crystal	symmetry	system	theory	remark	result
wurtzite GaN	P63mc	Mn–Ge defect pair (Mn_Ga–Ge_Ga), in its lowest form at each charge	r²SCAN	the pair may not be bound; not checked against measurements	lowest principal value of the elastic dipole (positive if it expands the crystal) (charge +2, Fermi level at the valence band top) -6.5 eV; middle principal value of the elastic dipole (positive if it expands the crystal) (charge +2, Fermi level at the valence band top) 0.5 eV; highest principal value of the elastic dipole (positive if it expands the crystal) (charge +2, Fermi level at the valence band top) 6.6 eV
monoclinic HfO2	P21/c	interstitial Ni, in its lowest form at each charge	r²SCAN	not checked against measurements	lowest principal value of the elastic dipole (positive if it expands the crystal) (charge +2, Fermi level at the valence band top) 2.5 eV; middle principal value of the elastic dipole (positive if it expands the crystal) (charge +2, Fermi level at the valence band top) 9.0 eV; highest principal value of the elastic dipole (positive if it expands the crystal) (charge +2, Fermi level at the valence band top) 10.6 eV
wurtzite ZnO	P63mc	Al on Zn's site next to Cu on Zn's site, in its lowest form at each charge	HSEsol	not checked against measurements	lowest principal value of the elastic dipole (positive if it expands the crystal) (charge +1, Fermi level at the valence band top) -4.1 eV; middle principal value of the elastic dipole (positive if it expands the crystal) (charge +1, Fermi level at the valence band top) -2.0 eV; highest principal value of the elastic dipole (positive if it expands the crystal) (charge +1, Fermi level at the valence band top) -0.1 eV
Si-I	-	Ni–In defect pair (Ni_i–In_Si), in its lowest form at each charge	HSE	-	lowest principal value of the elastic dipole (positive if it expands the crystal) (charge +1, Fermi level at the valence band top) 0.3 eV; middle principal value of the elastic dipole (positive if it expands the crystal) (charge +1, Fermi level at the valence band top) 14.0 eV; highest principal value of the elastic dipole (positive if it expands the crystal) (charge +1, Fermi level at the valence band top) 17.5 eV
alpha-Al2O3	R-3c	N–Ca defect pair (N_O–Ca_Al), in its lowest form at each charge	r²SCAN	not checked against measurements	lowest principal value of the elastic dipole (positive if it expands the crystal) (charge 0) 17.2 eV; middle principal value of the elastic dipole (positive if it expands the crystal) (charge 0) 21.9 eV; highest principal value of the elastic dipole (positive if it expands the crystal) (charge 0) 30.6 eV
cubic Y2O3	-	K at an interstitial site, in the lowest form on its migration path	GGA-PBEsol	not checked against measurements	lowest principal value of the elastic dipole (positive if it expands the crystal) (charge +1, Fermi level at the valence band top) 12.1 eV; middle principal value of the elastic dipole (positive if it expands the crystal) (charge +1, Fermi level at the valence band top) 12.7 eV; highest principal value of the elastic dipole (positive if it expands the crystal) (charge +1, Fermi level at the valence band top) 12.7 eV
tetragonal HfSiO4	I41/amd	Br at an interstitial site, in the lowest form on its migration path	r²SCAN	a rival form or path lies close; not checked against measurements	lowest principal value of the elastic dipole (positive if it expands the crystal) (charge +1, Fermi level at the valence band top) 9.8 eV; middle principal value of the elastic dipole (positive if it expands the crystal) (charge +1, Fermi level at the valence band top) 25.4 eV; highest principal value of the elastic dipole (positive if it expands the crystal) (charge +1, Fermi level at the valence band top) 28.4 eV
hexagonal La2O3	P-3m1	Y–Hf defect pair (Y_La–Hf_La), in its lowest form at each charge	HSE	the supercell may bias an open shell's anisotropy; not checked against measurements	lowest principal value of the elastic dipole (positive if it expands the crystal) (charge 0) -10.6 eV; middle principal value of the elastic dipole (positive if it expands the crystal) (charge 0) -5.6 eV; highest principal value of the elastic dipole (positive if it expands the crystal) (charge 0) 0.9 eV
ZrSiO4	I41/amd	N on O's site next to N on O's site, in its lowest form at each charge	DD-r2SCAN	not checked against measurements	lowest principal value of the elastic dipole (positive if it expands the crystal) (charge 0) -5.1 eV; middle principal value of the elastic dipole (positive if it expands the crystal) (charge 0) 5.2 eV; highest principal value of the elastic dipole (positive if it expands the crystal) (charge 0) 10.0 eV
zinc-blende GaAs	F-43m	Mg on Ga's site next to Te on As's site, in its lowest form at each charge	DD-r2SCAN	-	lowest principal value of the elastic dipole (positive if it expands the crystal) (charge 0) 7.4 eV; middle principal value of the elastic dipole (positive if it expands the crystal) (charge 0) 9.5 eV; highest principal value of the elastic dipole (positive if it expands the crystal) (charge 0) 9.5 eV
rutile SnO2	P42/mnm	N on O's site next to Zn on Sn's site, in its lowest form at each charge	HSE	the supercell may bias an open shell's anisotropy; not checked against measurements	lowest principal value of the elastic dipole (positive if it expands the crystal) (charge 0) -0.4 eV; middle principal value of the elastic dipole (positive if it expands the crystal) (charge 0) 6.5 eV; highest principal value of the elastic dipole (positive if it expands the crystal) (charge 0) 12.2 eV
4H-SiC	P63mc	B–Al defect pair (B_Si–Al_Si), in its lowest form at each charge	DD-r2SCAN	not checked against measurements	lowest principal value of the elastic dipole (positive if it expands the crystal) (charge -1, Fermi level at the valence band top) -2.6 eV; middle principal value of the elastic dipole (positive if it expands the crystal) (charge -1, Fermi level at the valence band top) -0.8 eV; highest principal value of the elastic dipole (positive if it expands the crystal) (charge -1, Fermi level at the valence band top) 5.2 eV
wurtzite AlN	P63mc	H–Hf defect pair (H_i–Hf_Al), in its lowest form at each charge	r²SCAN	the pair may not be bound; not checked against measurements	lowest principal value of the elastic dipole (positive if it expands the crystal) (charge +2, Fermi level at the valence band top) 8.4 eV; middle principal value of the elastic dipole (positive if it expands the crystal) (charge +2, Fermi level at the valence band top) 9.2 eV; highest principal value of the elastic dipole (positive if it expands the crystal) (charge +2, Fermi level at the valence band top) 21.7 eV
rhombohedral LaAlO3	R-3c	vacancy–N defect pair (V_Al–N_O), in its lowest form at each charge	HSE	rough, as the host's stress is far from linear; not checked against measurements	lowest principal value of the elastic dipole (positive if it expands the crystal) (charge +2, Fermi level at the valence band top) 5.1 eV; middle principal value of the elastic dipole (positive if it expands the crystal) (charge +2, Fermi level at the valence band top) 9.5 eV; highest principal value of the elastic dipole (positive if it expands the crystal) (charge +2, Fermi level at the valence band top) 14.9 eV
monoclinic ZrO2	P21/c	Cl on O's site next to La on Zr's site, in its lowest form at each charge	HSE	not checked against measurements	lowest principal value of the elastic dipole (positive if it expands the crystal) (charge +2, Fermi level at the valence band top) 18.7 eV; middle principal value of the elastic dipole (positive if it expands the crystal) (charge +2, Fermi level at the valence band top) 29.3 eV; highest principal value of the elastic dipole (positive if it expands the crystal) (charge +2, Fermi level at the valence band top) 32.6 eV
sinoite (Si2N2O)	-	H–N defect pair (H_i–N_O), in its lowest form at each charge	HSE	the supercell may bias an open shell's anisotropy; not checked against measurements	lowest principal value of the elastic dipole (positive if it expands the crystal) (charge +1, Fermi level at the valence band top) -1.4 eV; middle principal value of the elastic dipole (positive if it expands the crystal) (charge +1, Fermi level at the valence band top) -0.9 eV; highest principal value of the elastic dipole (positive if it expands the crystal) (charge +1, Fermi level at the valence band top) 0.3 eV
HfZrO4	Pc	Ta–Al defect pair (Ta_Hf–Al_Zr), an ordered alloy, in its lowest form at each charge	r²SCAN	the supercell may bias an open shell's anisotropy; not checked against measurements	lowest principal value of the elastic dipole (positive if it expands the crystal) (charge -1, Fermi level at the valence band top) -13.5 eV; middle principal value of the elastic dipole (positive if it expands the crystal) (charge -1, Fermi level at the valence band top) -7.3 eV; highest principal value of the elastic dipole (positive if it expands the crystal) (charge -1, Fermi level at the valence band top) -0.7 eV
zinc-blende ZnTe	-	H–P defect pair (H_i–P_Te), in its lowest form at each charge	r²SCAN	the pair may not be bound; not checked against measurements	lowest principal value of the elastic dipole (positive if it expands the crystal) (charge -2, Fermi level at the valence band top) -5.3 eV; middle principal value of the elastic dipole (positive if it expands the crystal) (charge -2, Fermi level at the valence band top) -4.1 eV; highest principal value of the elastic dipole (positive if it expands the crystal) (charge -2, Fermi level at the valence band top) -3.3 eV
ZB InP	-	H–Mg defect pair (H_i–Mg_In), in its lowest form at each charge	DD-r2SCAN	-	lowest principal value of the elastic dipole (positive if it expands the crystal) (charge 0) 3.6 eV; middle principal value of the elastic dipole (positive if it expands the crystal) (charge 0) 3.6 eV; highest principal value of the elastic dipole (positive if it expands the crystal) (charge 0) 4.2 eV
bixbyite In2O3	-	Ag at the In position, in its lowest form at each charge	HSE	not checked against measurements	lowest principal value of the elastic dipole (positive if it expands the crystal) (charge 0) -4.3 eV; middle principal value of the elastic dipole (positive if it expands the crystal) (charge 0) 2.0 eV; highest principal value of the elastic dipole (positive if it expands the crystal) (charge 0) 5.5 eV
β-Ga2O3	C2/m	Fe–F defect pair (Fe_Ga–F_O), in its lowest form at each charge	DD-r2SCAN	the supercell may bias an open shell's anisotropy; not checked against measurements	lowest principal value of the elastic dipole (positive if it expands the crystal) (charge +1, Fermi level at the valence band top) 2.5 eV; middle principal value of the elastic dipole (positive if it expands the crystal) (charge +1, Fermi level at the valence band top) 4.2 eV; highest principal value of the elastic dipole (positive if it expands the crystal) (charge +1, Fermi level at the valence band top) 5.5 eV
wurtzite BeO	-	F at an interstitial site, in the lowest form on its migration path	HSE	a rival form or path lies close; not checked against measurements	lowest principal value of the elastic dipole (positive if it expands the crystal) (charge +1, Fermi level at the valence band top) 11.0 eV; middle principal value of the elastic dipole (positive if it expands the crystal) (charge +1, Fermi level at the valence band top) 14.6 eV; highest principal value of the elastic dipole (positive if it expands the crystal) (charge +1, Fermi level at the valence band top) 28.0 eV
alpha-quartz SiO2	-	Cu–Al defect pair (Cu_i–Al_Si), in its lowest form at each charge	r²SCAN	the supercell may bias an open shell's anisotropy; not checked against measurements	lowest principal value of the elastic dipole (positive if it expands the crystal) (charge +1, Fermi level at the valence band top) -0.9 eV; middle principal value of the elastic dipole (positive if it expands the crystal) (charge +1, Fermi level at the valence band top) 2.8 eV; highest principal value of the elastic dipole (positive if it expands the crystal) (charge +1, Fermi level at the valence band top) 7.1 eV
beta-Si3N4	-	Mg–Mg defect pair (Mg_Si–Mg_Si), in its lowest form at each charge	r²SCAN	not checked against measurements	lowest principal value of the elastic dipole (positive if it expands the crystal) (charge -2, Fermi level at the valence band top) 16.9 eV; middle principal value of the elastic dipole (positive if it expands the crystal) (charge -2, Fermi level at the valence band top) 24.2 eV; highest principal value of the elastic dipole (positive if it expands the crystal) (charge -2, Fermi level at the valence band top) 33.8 eV
cubic GaSb	-	vacancy on the Ga sublattice, in its lowest form at each charge	DD-r2SCAN	the spin is unsure; not checked against measurements	lowest principal value of the elastic dipole (positive if it expands the crystal) (charge -1, Fermi level at the valence band top) -9.7 eV; middle principal value of the elastic dipole (positive if it expands the crystal) (charge -1, Fermi level at the valence band top) -9.7 eV; highest principal value of the elastic dipole (positive if it expands the crystal) (charge -1, Fermi level at the valence band top) -2.8 eV
zinc-blende ZnS	F-43m	S on the Zn site, in its lowest form at each charge	r²SCAN	not checked against measurements	lowest principal value of the elastic dipole (positive if it expands the crystal) (charge 0) 2.8 eV; middle principal value of the elastic dipole (positive if it expands the crystal) (charge 0) 2.8 eV; highest principal value of the elastic dipole (positive if it expands the crystal) (charge 0) 7.9 eV
cubic CaF2	Fm-3m	Ga at an interstitial site, in the lowest form on its migration path	GGA-PBEsol	depends on the cell's size; not checked against measurements	lowest principal value of the elastic dipole (positive if it expands the crystal) (charge +3, Fermi level at the valence band top) 12.8 eV; middle principal value of the elastic dipole (positive if it expands the crystal) (charge +3, Fermi level at the valence band top) 18.8 eV; highest principal value of the elastic dipole (positive if it expands the crystal) (charge +3, Fermi level at the valence band top) 21.3 eV
cubic BAs	F-43m	As on B's site next to Be on B's site, in its lowest form at each charge	r²SCAN	not checked against measurements	lowest principal value of the elastic dipole (positive if it expands the crystal) (charge +1, Fermi level at the valence band top) 18.5 eV; middle principal value of the elastic dipole (positive if it expands the crystal) (charge +1, Fermi level at the valence band top) 19.9 eV; highest principal value of the elastic dipole (positive if it expands the crystal) (charge +1, Fermi level at the valence band top) 20.3 eV
argutite (GeO2)	-	Al–Al defect pair (Al_Ge–Al_Ge), in its lowest form at each charge	HSE	the supercell may bias an open shell's anisotropy; not checked against measurements	lowest principal value of the elastic dipole (positive if it expands the crystal) (charge 0) -7.5 eV; middle principal value of the elastic dipole (positive if it expands the crystal) (charge 0) 1.5 eV; highest principal value of the elastic dipole (positive if it expands the crystal) (charge 0) 10.3 eV
zinc-blende AlAs	F-43m	Be on Al's site next to a vacancy of As, in its lowest form at each charge	r²SCAN	not checked against measurements	lowest principal value of the elastic dipole (positive if it expands the crystal) (charge -1, Fermi level at the valence band top) -20.0 eV; middle principal value of the elastic dipole (positive if it expands the crystal) (charge -1, Fermi level at the valence band top) -9.7 eV; highest principal value of the elastic dipole (positive if it expands the crystal) (charge -1, Fermi level at the valence band top) -5.6 eV
diamond-cubic Ge	Fd-3m	Sb on Ge's site next to a vacancy of Ge, in its lowest form at each charge	HSE	-	lowest principal value of the elastic dipole (positive if it expands the crystal) (charge -2, Fermi level at the valence band top) -9.6 eV; middle principal value of the elastic dipole (positive if it expands the crystal) (charge -2, Fermi level at the valence band top) -2.0 eV; highest principal value of the elastic dipole (positive if it expands the crystal) (charge -2, Fermi level at the valence band top) -1.0 eV